First-principles data

LiF(100), reaction Li* + F* + SiI4(g) → LiI* + SiFI3(g) at a top Li atom (originally bonded to 5 F), lateral cell area of 1.18 nm² | rev-vdW-DF2//r2SCAN+rVV10 (remark: not checked against measurements) | reaction energy of the ligand's uptake: 0.07 eV
reaction Ti(CH3CH(CH3)O)2(NH)* + H* → Ti(CH3CH(CH3)O)(NH)* + CH3CH(CH3)OH* on N/Ti-terminated TiN(100) | RPBE//rev-vdW-DF2 (remark: the saddle is only one stage's, and another may be higher; DFT didn't follow the whole path) | Ea relative to separately adsorbed reactants: 1.48 eV
bare Mo(110), reaction Mo(NtBu)2(NMe2)2 → Mo(NtBu)(NMe2)2* + NtBu* (Mo(NtBu)2(NMe2)2 = bis(tert-butylimido)bis(dimethylamido)molybdenum) at a full inhibitor layer of trimethoxy(propyl)silane (bound by Si(nPr)(OMe)3 → SiC5H13O2* + CH2O* + ½ H2; 2.0 per nm²), less one molecule per cell,, 1.54 nm² cell, gas at 10 Pa | transition-state theory on r2SCAN+rVV10 (remark: not checked against measurements; a structure isn't fully relaxed; from a constrained structure, not a true saddle; the final products' energy is unknown; the inhibitors move aside, over an unknown barrier; the top may be a constrained point on the way into the layer; with estimated vibrations) | log10 of the site-normalized net reaction rate in s⁻¹ at 150 °C, with competing channels neglected: -37.4 | log10 of the site-normalized net reaction rate in s⁻¹ at 250 °C, with competing channels neglected: -31.4 | log10 of the site-normalized net reaction rate in s⁻¹ at 350 °C, with competing channels neglected: -27.3
substrate-free Hf0.5Zr0.5O2 film with a thickness of 6 cation layers, cut parallel to the (001) plane of the polar Pca21 crystal, [001] polar axis, layer-by-layer Hf/Zr ordering, in-plane lattice vectors relaxed, as-cut reference areas, adsorbate-free, faces assigned by as-cut polarity | LDA on r2SCAN+rVV10 geometries (remark: not checked against measurements; the film left that phase as it relaxed, and what it became depends on the search) | slab energy in excess of the bulk crystal divided by the total area of both surfaces: 1.218 J/m² | energy difference E − Em (m: bulk monoclinic P21/c phase): 378.9 meV per cation | vacuum level difference between the polar faces (positive minus negative): 0.01 eV
W [#229], pure shear stress on the (112) plane in the [11-1] direction | DFT (r2SCAN) | length of the most stretched W–W bond at 0% shear strain: 2.743 Å | length of the most stretched W–W bond at 1.4% shear strain: 2.756 Å | length of the most stretched W–W bond at 3.5% shear strain: 2.780 Å | length of the most stretched W–W bond at 7% shear strain: 2.825 Å | length of the most stretched W–W bond at 10.5% shear strain: 2.876 Å | length of the most stretched W–W bond at 14% shear strain: 2.933 Å
the reaction CH3CH2CH2CH* → CH3CH2CH2C* + H* on Al-terminated RuAl(100) | optB88-vdW//rev-vdW-DF2 (remark: not checked against measurements) | ΔrE for separately adsorbed species: 0.74 eV
a-Si3N4 with 4.3 NH2/nm² and 4.3 NH/nm², reaction N-H* + Hf(NMe2)4 → N-Hf(NMe2)3* + HNMe2 (Hf(NMe2)4 = tetrakis(dimethylamido)hafnium) at a full inhibitor layer of butyltrihydroxysilane (bound by Si(nBu)(OH)3 + NH2* → SiC4H11O3* + NH3; 3.4 per nm²), less one molecule per cell,, lateral cell area: 1.16 nm² | rev-vdW-DF2//r2SCAN+rVV10 (remark: not checked against measurements; its edge-sharing tetrahedra may be unusually reactive; one patch of a glass that a learned potential made; the reference layer relaxed to a lower form; the slab has a lower form) | ΔEr for forming the adsorbed products from the non-interacting reactants: 0.26 eV
hydroxylated m-HfO2(-111) surface (coverages in nm⁻²: terminal OH 2.3, bridging OH 2.3, H2O 2.3), band of the O-H stretch of hydrogen-bonded OH2 bonded to Hf (3 modes per cell), lateral cell size 1.3 nm² | DFT (PBEsol) (remark: not checked against measurements; rough, from few k-points) | IIR per cell (in-plane, x + y): 7200 km/mol
one Ag atom on free-standing pristine monolayer 1H-WSe2, at 2% biaxial tension | rev-vdW-DF2 on r2SCAN+rVV10 geometries (remark: not checked against measurements) | penetration barrier through the sheet from the landing site: 3.51 eV
the reaction Ir(EtCp)* + H* → Ir* + EtCpH* on Ir(211), EtCpH: 1-ethylcyclopentadiene | rev-vdW-DF2 (remark: this method missed its lab check; the saddle is only one stage's, and another may be higher; DFT didn't follow the whole path) | Ea relative to separately adsorbed reactants: 1.52 eV
hydrogen-terminated silicon (111) with one Si-H bond per top-layer atom, etch step (*Si)Si(OH)3 + H2O(g) + NH3(g) → *SiH + NH3(g) + Si(OH)4(g) (H2O breaking the last Si-Si back bond, with NH3 as the proton's relay; once the site has reacted with 2 H2O), periodic slab with a lateral area of 1.15 nm² | r2SCAN+rVV10 (remark: may include the relief of strain in an etched pit) | r(Si–H) (newly formed bond, product): 1.47 Å
CH4 on clean β-Mo2N(001), 0.69 intact molecules per nm² | r2SCAN+rVV10 (remark: the surface is metastable, as it has a lower form) | slab deformation energy: 0.02 eV | deformation energy of the adsorbate: 0.02 eV | interaction energy of the deformed adsorbate and surface: -0.30 eV | nonlocal dispersion component of E_ads: -0.16 eV | ΔE_ZPE on adsorption: 0.02 eV | maximum harmonic frequency of the adsorbate: 3161 1/cm
first intermediate in the aqueous cleavage of the Si-H bond of Si(OH)F2-H by OH⁻, 3 further explicit waters, etchant at 1 mol/L, associative path; at this point: adduct | B3LYP-D4/C-PCM | Si-H bond distance (bond to the leaving group): 1.479 Å
bare a-InGaZnO4, surface Ga atom (bonded to 4 O, and to F of the adsorbate; 0.9 Å below the adsorbate-free surface's top heavy atom) beside reacted XeF2 (split into Xe (on Zn) and 2 × F (on Ga)), adsorbate coverage of 0.86 per nm² | HSE06 ΔSCF on r2SCAN+rVV10 geometries (remark: its lab check passed, but had no case like this; one small patch, and a learned potential made the glass; other products may be lower) | ΔBE(Ga 2p3/2) vs. the substrate peak: 0.80 eV
reaction Rh(C2H4)2(acac)(g) + 3/4 chd(g) → Rh(s) + 5/4 C6H6(g) + 2 C2H4(g) + 2 CO(g) + 11/4 H2(g), acac: acetylacetonate, chd: 1,3-cyclohexadiene | optB88-vdW//rev-vdW-DF2 (remark: this method missed its lab check, putting depositions too far uphill) | reaction energy from total electronic energies: 3.02 eV | ΔG_rxn (200 °C, each gas at 1 bar): -1.94 eV | ΔG_rxn (300 °C, each gas at 1 bar): -2.81 eV | ΔG_rxn (400 °C, each gas at 1 bar): -3.67 eV
polar orthorhombic (Pca21) Hf0.5Zr0.5O2 with Mg on 3.12% of the cation sites and compensating vacancies on 1.56% of the O sites, (001) film at -1% biaxial strain, one quasi-random Zr16Hf15MgO63 cell, uniform polarization reversal with oxygen crossing the cation planes, through Pbcm | r2SCAN+rVV10 (remark: this method missed its lab check; real films switch at far lower fields) | intrinsic coercive field from the maximum slope of the switching path, forward: 16.4 MV/cm | homogeneous-switching coercive field from the path's steepest slope, backward: 16.4 MV/cm